Crystal & Space group & Case & Theory & Remark & Ionization potential [eV] \\
\hline
CdSn3O4 & Amm2 & sheet, 1L & DFT-LDA & doubtful & 5.47 \\
c-boron nitride & - & (110) slab, 7.6 Å thick layer & LAK & - & 6.86 \\